Computed values

DFT-r2SCAN predicts that the Hf6MnZn5(0 0 1) surface (space group Immm) (6.8 Å thick) has a calculated bandgap of 0.00 eV.

rev-vdW-DF2 gives a neutral yttrium-on-aluminum antisite in AlN4Sc2Y (space group C2/m) (32 atoms per supercell, pure elements as reference) (remark: doubtful: it includes the strain energy of another functional's geometry) a formation energy of -1.36 eV.

DFT-PBEsol gives a (11-20)-oriented film of Bi2HgSn (~9 Å thick ({110} of the parent cubic lattice), outermost Hg replaced by Zn) (remark: doubtful) a D(E) averaged from about 0.2 eV below to about 0.2 eV above EF of 0.583 states/eV per atom.

DFT-PBEsol predicts that palladium on the copper site in CoCuNi2 (space group P4/mmm) (1 of 8 replaced) has a unit cell dimension a of 2.472 Å, a c-axis lattice parameter of 7.017 Å, a mean distance between the dopant and its 12 nearest neighbours of 2.533 Å and an atomic volume change ΔΩ/Ω0 of 1.221 %.

PBEsol+DMFT predicts that the CoPd2(0 0 1) surface (space group Immm) (8.1 Å thick) has a largest long-lived d-shell local moment in the paramagnetic state of 1.891 Bohr magnetons and a largest equal-time local magnetic moment of any d shell of 2.000 Bohr magnetons.

DFT-r2SCAN gives Zn substituting for Mn in MgMnPt2 (space group P4/mmm) (1 in 8) (remark: not the ground state; doubtful: it includes the strain energy of another functional's geometry) a ΔE_sub of 0.05 eV.

HISS predicts that the As4Hg2SiSn(1 0 0) surface (space group I-4) (15.0 Å thick) has a CBM depth below vacuum of 4.08 eV.

HLE16 gives the (10-10) surface of RbTlI2 (space group R-3m) (4.3 Å film) a VBM depth below vacuum of 6.53 eV.

DFT-PBEsol predicts that the (010) surface of Fe5Ni (space group C2/m) (3.6 Å film) (remark: not the ground state) has a magnetic moment of 2.40 Bohr magnetons per atom.

DFT-r2SCAN gives GaTaV2 (space group P4/mmm) a formation energy of -0.18 eV/atom.

DFT-r2SCAN gives a neutral vacancy on the aluminum sublattice in Al2CuPt2 (space group P4/mbm) (30 atoms per supercell, pure elements as reference) a formation energy of 2.34 eV.

vdW-DF2 gives Co3GaAl2Zn (space group C2/m) a D(E) averaged from about 0.4 eV below to about 0.4 eV above EF of 0.521 states/eV per atom, a near-EF spin polarization of 6.45 % and a maximum atom-resolved spin moment of 0.239 Bohr magnetons.

BEEF-vdW predicts that a neutral vacancy on the oxygen sublattice (site 2 of 8) in MgO8Zn7 (space group R3m) (48 atoms per supercell, pure elements as reference) (remark: doubtful: it includes the strain energy of another functional's geometry) has a formation energy of 3.47 eV.

AM05 gives the Cd3Se4Sn(1 0 0) surface (space group I-42m) (9.4 Å thick) (remark: doubtful: it includes the strain energy of another functional's geometry) a surface energy per unit area of 0.65 J/m².

DFT-PBEsol gives copper on the iron site in Ba3CaFe2O9 (space group P-3m1) (1 of 6 replaced) a total spin magnetic moment of the cell of 3 Bohr magnetons and a maximum atom-resolved spin moment of 2.135 Bohr magnetons.

DFT-r2SCAN predicts that the IrLaSn3(1 0 0) surface (space group I4mm) (11.9 Å thick) has a work function Φ of 4.01 eV.

DFT-PBEsol predicts that a neutral monovacancy (11-fold site) in Mn (elemental manganese) (space group Cmcm) (24 atoms per supercell, pure elements as reference) has a formation energy of 2.39 eV.

MACE-MPA-0+D3(BJ) (machine-learned potential) predicts that Mo3S2Se6W (space group Cm) has an average volume per atom of 19.9 Å³ per atom.

PET-MAD-S 1.6 (machine-learned potential) gives a neutral calcium-on-silicon antisite (site 2 of 3) in Ca2Pt3RuSi4 (space group P-4m2) (40 atoms per supercell, pure elements as reference) a formation energy of 0.57 eV.

SOGGA gives Fe2O9RuSr3 (space group P-3m1) a D(E) averaged from about 0.4 eV below to about 0.4 eV above EF of 0.417 states/eV per atom, a near-EF spin polarization of 22.30 % and a maximum atom-resolved spin moment of 3.007 Bohr magnetons.

GFN1-xTB (tight binding) predicts that a neutral vacancy on the sulfur sublattice (site 1 of 2) in Mo3S2Se6Ti (space group P3m1) (48-atom simulation cell) (remark: doubtful: it relaxed to a cell whose proportions differ from the given one's by over 8%) has a D(E) averaged from about 0.4 eV below to about 0.4 eV above EF of 0.363 states/eV per atom.

DFT-PBEsol gives copper on the gold site in AuPd3Te8 (space group C2/m) (1 of 4 replaced) a ΔE_sub of 0.17 eV.

MS-B86bl predicts that tungsten on the indium site in AgInSe2 (AISe) (space group R-3m) (1 of 7 replaced) (remark: doubtful: it includes the strain energy of another functional's geometry) has a ΔE_sub of 2.03 eV.

PBEsol+U predicts that Ta5TiW6 (space group C2/m) has a D(E) averaged from about 0.4 eV below to about 0.4 eV above EF of 0.900 states/eV per atom.